Calculated properties

## wurtzite GaN (P63mc), Fe on Ga's site next to Ge on Ga's site, charge +1, spin 5/2, about Cs symmetry, nucleus: Ga with 4 N at 1.94 to 1.95 Å, 3.19 Å from the atom with the most spin, mean of 2 alike
PBEsol on HSE06 geometries results
⁶⁹Ga quadrupolar coupling constant CQ: -2.83 MHz
atomic spin population (Voronoi partitioning): 0.015 electrons